DFT results

AsBa3Cl3 (space group Pm-3m) / HSEsol / calculated band gap: 1.57 eV
VAu5 (space group P2/m), -0.75% biaxial strain in the (001) plane / HSE06 / density of states within about 0.4 eV of the Fermi level: 0.287 states/eV per atom / largest spin moment on one atom: 2.676 μB / energy relative to the unstrained cell: 0.804 meV/atom / mean in-plane stress, positive in tension: -0.918 GPa